Computed values

Si (silicon) (Fd-3m, #227), W_Si at the extrinsic Frank partial, Burgers vector 1/3⟨111⟩, line along ⟨110⟩, fault plane (111), core structure: 5/7 ring, with every atom fourfold, one defect per 15.4 Å of line / DFT-r2SCAN (remark: this method missed its lab check) / binding energy to the dislocation (positive if they attract, Fermi level 0.16 eV above the valence band) 1.52 eV / binding energy to the dislocation (positive if they attract, Fermi level 0.42 eV above the valence band) 1.52 eV
TaP (I41md), free-standing 0.57 nm thick (001) film, 4 atomic layers, unlike faces with the top one Ta-terminated, with 9 H atoms/nm² adsorbed in an ordered layer on the top face, 300 K, current along the more conductive in-plane <100> axis / PBEsol + non-self-consistent spin-orbit coupling on rescaled r2SCAN geometries (remark: not checked against measurements; the relaxation wasn't fully converged; functionals differ widely on its moments) / ballistic conductance per width 4.90 G₀/nm / ballistic conductance per cross-sectional area 0.670 ×10¹⁵ S/m² / ratio to the bulk's ballistic conductance per area 18.8 / ratio to the bulk's conductivity (at the same constant relaxation time) 14.6
ordered Hf0.5Zr0.5O2 (Pc, #7), Ga–vacancy defect pair (GaHf–VO), polar orthorhombic phase, Hf and Zr in alternate (001) planes, charge +2, spin 1/2, on the O site with 2 Hf and 1 Zr at a mean 2.11 Å, about C1 symmetry, nucleus: Zr with 7 O at 2.02 to 2.32 Å, 2.32 Å from the atom with the most spin / DFT-HSE06 (remark: the isotropic part lacks core polarization) / axial ⁹¹Zr hyperfine coupling b (A∥ = a + 2b) 0.44 MHz
InGaZnO4 (P2/m), W on In's site next to interstitial O, with its cations ordered, on the In site with 6 O neighbours at a mean 2.19 Å, net spin 0 μB at charge +1 and 1 μB at charge 0, in a metastable form at charge +1 / HISS (remark: this method missed its lab check) / transition level above valence band (+1/0) 3.13 eV / transition level below conduction band (+1/0) 0.91 eV
the reaction O3* → O2* + O* on Ir(111) precovered with 2.9 PF3 per nm², 1.03 nm² cell / RPBE//rev-vdW-DF2 (remark: a stray imaginary mode, so a lower structure may lie near; an adsorbed state may be short-lived; it may split as it lands; no saddle, as the path falls straight to the products; the top lies below the separated reactants or products) / energy of the proposed path's top above the adsorbed reactant -0.01 eV
wurtzite gallium nitride (P6_3mc, #186), Ca–Mn defect pair (CaGa–MnGa), charge -1, spin 2, about Cs symmetry, nucleus: Ga with 4 N at 1.90 to 1.96 Å, 3.29 Å from the atom with the most spin, mean of 2 alike / r2SCAN on HSE06 geometries (remark: the isotropic part lacks core polarization; in a test radical the isotropic part was over 25% off the all-electron value) / isotropic ⁶⁹Ga hyperfine coupling a 13.8 MHz / axial ⁶⁹Ga hyperfine coupling b (A∥ = a + 2b) 0.72 MHz
clean Cu(111) surface, surface Cu atom (bonded to 9 Cu, and to Sb of the adsorbate; level with the adsorbate-free surface's top heavy atom; one of 3 alike) beside reacted SbI3 (split into Sb (on Cu) and 3 × I (on Cu)), coverage 1.14 per nm² / r2SCAN on r2SCAN+rVV10 geometries (remark: other products may be lower) / Bader charge of Cu (ground state) -0.08 e / Bader charge of Cu (with the core hole, counting its charge) 0.43 e
SiC (silicon carbide) (P6_3mc, #186), wurtzite structure, in shear on (0001) along [2-1-10], other stresses relaxed / DFT-PBEsol / true shear stress (at 1.4% shear strain) 2.10 GPa / true shear stress (at 3.5% shear strain) 5.22 GPa / true shear stress (at 7% shear strain) 10.3 GPa / true shear stress (at 10.5% shear strain) 15.0 GPa / true shear stress (at 14% shear strain) 19.4 GPa / true shear stress (at 17.5% shear strain) 23.2 GPa
amorphous In-Ga oxide (In:Ga = 1:2), O atom (bonded to 2 In and 2 Ga; 2.44 Å from the defect) at an O vacancy (charge 0; the missing O was bonded to 1 In and 2 Ga; nearest metals Ga at 1.5 Å, In at 1.5 Å, Ga at 2.5 Å, Ga at 3.3 Å and In at 3.4 Å) / LAK on r2SCAN geometries (remark: such values missed their lab check; a learned potential made the glass) / quadrupole coupling C_Q of ¹⁷O 2.82 MHz
wurtzite AlN (P63mc), Ir on Al's site, net spin 1 μB at charge +1 and 2 μB at charge 0 / HISS (remark: such values missed their lab check) / relaxation energy (charge +1, from the geometry of charge 0) 0.77 eV / Huang Rhys factor (charge +1, from the geometry of charge 0) 13 / effective phonon energy (charge +1, along the +1/0 configuration coordinate) 51 meV / relaxation energy (charge 0, from the geometry of charge +1) 0.80 eV / Huang Rhys factor (charge 0, from the geometry of charge +1) 14 / effective phonon energy (charge 0, along the +1/0 configuration coordinate) 51 meV
amorphous Al2O3 with a surface F coverage of 7.2 nm⁻², etch step *AlF2 + *O + HF(g) + HF(g) → *AlF2-F + *O-H + HF(g) (HF splitting its H-F bond over AlF2 and O, with a second HF as the proton's relay), at a site with one Al that starts bonded to F at 1.65, F at 1.72, O at 1.79 and O at 1.82 Å, 1.11 nm² cell / rev-vdW-DF2//r2SCAN+rVV10 (remark: not checked against measurements; one patch of a glass that a learned potential made; one site of one small amorphous model; the surface is metastable, as it has a lower form) / co-adsorption energy of both molecules before reaction (negative if bound) -1.79 eV / reaction energy (from the separated reactants to the separated products) -0.37 eV / reaction energy (from the separated reactants to the adsorbed products, before desorption) -1.09 eV
reaction Co(acac)3* → Co(CH3C(O)CHC(CH2)O)(acac)2* + H* on Si-terminated CoSi2(111) precovered with 6.1 H per nm², 1.49 nm² cell, acac: acetylacetonate / rev-vdW-DF2 (remark: this method missed its lab check on clean surfaces' barriers) / activation barrier from the adsorbed reactant 0.98 eV
Ti5Si3 (pentatitanium trisilicide) (P6_3/mcm, #193), S_i migration, in the fastest direction, along [001] / PBEsol + harmonic transition-state theory on rescaled r2SCAN geometries and vibrations (remark: not checked against measurements; a lower path may have been missed) / log10 of the diffusivity in m²/s (100 °C) -51.9 / log10 of the diffusivity in m²/s (400 °C) -31.5 / log10 of the diffusivity in m²/s (800 °C) -22.1 / activation energy of diffusion (Arrhenius slope at 400 °C) 3.37 eV / log10 of the diffusion prefactor D0 in m²/s (400 °C) -6.3
amorphous In-Ga oxide (In:Ga = 1:5), O atom (neighbours Ga at 1.85 Å (which has 4 O), Ga at 1.91 Å (4 O), Ga at 1.96 Å (4 O); 2.23 Å from the defect) at an O vacancy (charge +2; the missing O was bonded to 3 Ga; nearest metals Ga at 1.8 Å, Ga at 2.3 Å, Ga at 2.4 Å, Ga at 2.5 Å and In at 3.5 Å) / DFT-r2SCAN (remark: such values missed their lab check; a learned potential made the glass) / quadrupole coupling C_Q of ¹⁷O 6.06 MHz / field-gradient asymmetry η 0.43
initially bare MgO(100), then modified (O replaced by 2 Cl: 5.7 per nm²), recoil ejection of MgCl from the surface, kick along the outward normal to the group MgCl as a whole with ligands that it shared with its neighbours, which has 5 Mg-Cl and 1 Cl-Mg bonds to the surface and whose Mg lies 1.42 Å below the highest atom, 1.41 nm² cell at 0 K, one trajectory after a recoil of 7.92 eV, the departing fragment being the kicked atoms with any ligands that hung on them, less any that have broken away / r2SCAN molecular dynamics / force pulling the departing fragment back (at 10.16 fs) 1.14 eV/Å / force pulling the departing fragment back (at 21.25 fs) 1.43 eV/Å / force pulling the departing fragment back (at 32.84 fs) 1.71 eV/Å / force pulling the departing fragment back (at 43.04 fs) 1.97 eV/Å / force pulling the departing fragment back (at 56.55 fs) 2.13 eV/Å / force pulling the departing fragment back (at 70.92 fs) 2.21 eV/Å
the gas-phase ligand exchange CoCp2 + Al(CH3)3 → Co(CH3)Cp + Al(CH3)2Cp / PBE0-D3(BJ)//ωB97X-D3(BJ) (remark: not checked against measurements; spin-contaminated) / transition-state enthalpy at 298 K (relative to the separated reactants, doublet path, step 1 of 2) 59.6 kJ/mol
Sb on Ta's site in amorphous Ir45Ta55, mean over sites / RPBE on r2SCAN geometries (remark: the same calculation in r2SCAN missed its lab check; a learned potential made the glass; only 2 sites gave a value; sites were chosen for an easy hop of the host's atom) / activation energy of the vacancy hop relative to Ta's own (barrier difference less binding) -0.88 eV
non-crystalline Ga2O3, Ga atom (bonded to 5 O; 2.45 Å from the defect) at interstitial H (charge +1; as a hydroxyl; nearest metals Ga at 2.4 Å, Ga at 2.4 Å, Ga at 2.5 Å, Ga at 2.5 Å and Ga at 2.6 Å) / HSE06 on r2SCAN geometries (remark: such values missed their lab check; a learned potential made the glass; the sign means little, as η is near 1) / quadrupole coupling C_Q of ⁷¹Ga 29.6 MHz
hydroxylated wurtzite ZnO(0001), with 5.6 bridging OH per nm², reaction OH* + phenol → OPh* + H2O (surface group's replacement), 1.08 nm² cell / r2SCAN+rVV10 (remark: the polar slab has an unscreened field) / zero-point correction to the adsorption energy before reaction 0.01 eV
the reaction RhO(Cp)* → RhO* + (Cp)* on Rh(100) / harmonic transition-state theory on r2SCAN+rVV10//rev-vdW-DF2 (remark: the same calculation in rev-vdW-DF2 missed its lab check on barriers; a bond is so stretched that an adsorbate may be little more than its pieces) / log10 of the forward rate constant in s⁻¹ (200 °C) 6.1 / log10 of the forward rate constant in s⁻¹ (300 °C) 7.2 / log10 of the forward rate constant in s⁻¹ (400 °C) 8.0
In-Ga-Zn oxide (amorphous, 2:1:3 metal atomic ratio), O atom (bonded to 4 Zn; 3.06 Å from the defect) at an O vacancy holding one H (charge +1; as H on metal; the missing O was bonded to 1 Ga and 3 Zn; nearest metals Zn at 1.8 Å, Zn at 2.0 Å, Zn at 2.3 Å, Ga at 2.9 Å and Zn at 3.4 Å) / LAK on r2SCAN geometries (remark: such values missed their lab check; a learned potential made the glass) / quadrupole coupling C_Q of ¹⁷O -2.66 MHz
gas-phase dissociative electron attachment e⁻ + Te(OH)(OtBu) → Te(OtBu)⁻ + OH / B2GP-PLYP-D3(BJ)//ωB97X-D3(BJ) (remark: not checked against measurements) / thermochemical threshold energy at 0 K 1.05 eV
amorphous SiO2 with a surface OH density of 4.1 nm⁻², band of the bend of OH bonded to Si (the lower in wavenumber of 2 such; 2 modes per cell) at the reacting site after the step O-H* + SiMe3(OEt) → O-SiMe2(OEt)* + CH4, 1.5 nm² cell / rev-vdW-DF2 (remark: such values missed their lab check in r2SCAN+rVV10; one small patch, and a learned potential made the glass; the product may have lower forms) / harmonic wavenumber (intensity-weighted mean) 1063 cm-1
2H-WS2 (P63/mmc) with a substitutional Cl_S density of 5.7×10²⁰ cm⁻³ (1.56% of the S sublattice), bulk layered crystal, periodic array of neutral dopants, at the undoped r2SCAN+rVV10 lattice, site symmetry m, no spin-orbit coupling / TASK on r2SCAN+rVV10 geometries (remark: not checked against measurements; another form is close in energy, and other methods may prefer it) / computed mean energy of the majority-spin impurity band in the gap (above the valence band edge) 0.82 eV / computed bottom of the majority-spin impurity band in the gap (above the valence band edge) 0.78 eV / computed top of the majority-spin impurity band in the gap (above the valence band edge) 0.84 eV / filling of the majority-spin impurity band in the gap 100 % / share on Cl of the majority-spin impurity band in the gap 11 % / share on Cl's neighbors of the majority-spin impurity band in the gap 60 %
pristine hexagonal La2O3(0001), C atom (bonded to H and 2 C, and to La of the surface) of intact adsorbed hexafluoroacetylacetone (enol), coverage 0.83 per nm² / HSE06 ΔSCF on r2SCAN+rVV10 geometries (remark: its lab check passed, but had no case like this; a little less sure, as it converged slowly) / core-level C 1s binding energy (from the vacuum level of the adsorbate-free surface, calibrated to one measured line) 289.02 eV
(111) facet of Y2O3 in the bixbyite structure, hydroxylated to 3.1 bridging OH per nm², surface Y atom (bonded to 5 O, and to O of the adsorbate; 1.5 Å below the adsorbate-free surface's top heavy atom) beside reacted HCOOH (split into CHO2 (on Y) and H (on O)), coverage 0.52 per nm² / r2SCAN ΔSCF on r2SCAN+rVV10 geometries (remark: its lab check passed, but had no case like this; its calibration, in a metal, may not carry over; other products may be lower; less sure for a transition metal in a compound) / core-level Y 3d5/2 binding energy (from the vacuum level of the adsorbate-free surface, calibrated to one measured line) 160.45 eV
amorphous gallium-zinc oxide (1:5 Ga:Zn), O atom (bonded to 1 Ga and 3 Zn; 3.99 Å from the defect) at an O vacancy (charge 0; the missing O was bonded to 1 Ga and 3 Zn; nearest metals Ga at 1.5 Å, Zn at 1.6 Å, Zn at 2.7 Å, Zn at 2.8 Å and Zn at 3.1 Å) / DFT-r2SCAN (remark: not checked against measurements; a learned potential made the glass; with the core hole its sign may differ) / initial-state O 1s binding-energy shift (relative to its element's mean in the defect-free film) -0.29 eV / initial-state O 1s binding-energy shift (relative to the same atom without the defect) -0.15 eV
amorphous In-Ga-Zn oxide (In:Ga:Zn = 1:4:1), O atom (bonded to 2 Ga and 1 Zn; 2.52 Å from the defect) at an O vacancy holding two H (charge +2; as one H on metal and a hydroxyl; the missing O was bonded to 3 Ga and 1 Zn; nearest metals Ga at 1.8 Å, Ga at 2.0 Å, Ga at 2.4 Å, Zn at 2.7 Å and Ga at 3.5 Å) / LAK on r2SCAN geometries (remark: such values missed their lab check; a learned potential made the glass) / quadrupole coupling C_Q of ¹⁷O 5.88 MHz
β-Si3N4(0001) slab carrying 6.0 NH2 and 6.0 NH per square nanometer, one impact of a neutral 25 eV Ar atom, incident along the normal, aimed at a point 0.1 Å from the highest Si atom, on a line that passes 0.52 Å from H 0.9 Å above the top and 0.98 Å from N at the top, slab at 0 K / r2SCAN molecular dynamics (remark: not checked against measurements; one trajectory, not a mean) / number of the slab's bonds left broken (between the atoms that remain, after relaxing) 2 / number of new bonds in the slab (between the atoms that remain, after relaxing) 2
single interstitial K atom in a-ZnSnO3, Fermi level at mid-gap / HSE06 on r2SCAN geometries (remark: not checked against measurements; a learned potential made the glass) / most stable charge state 1 e
bixbyite In2O3 (Ia-3), Ga on In's site next to interstitial O, charge +1, spin 1/2, on the In site with 6 O at a mean 2.19 Å, about C1 symmetry, nucleus: O with 3 In at 2.11 to 2.26 Å and 1 Ga at 2.21 Å, 2.61 Å from the atom with the most spin / PBEsol on HSE06 geometries / isotropic ¹⁷O hyperfine coupling a -2.01 MHz / axial ¹⁷O hyperfine coupling b (A∥ = a + 2b) -6.35 MHz / quadrupole coupling eQVzz/h of ¹⁷O -1.86 MHz / net spin on the atom (in its Voronoi cell) 0.038 electrons
zinc-blende ZnS (F-43m, #216), Cu-on-Zn substitution (CuZn), net spin 1 μB at charge 0 and 0 μB at charge -1 / DFT-HSE06 (remark: such values missed their lab check) / emission width at 0 K (electron capture at charge 0) 0.20 eV / emission width at 0 K (hole capture at charge -1) 0.19 eV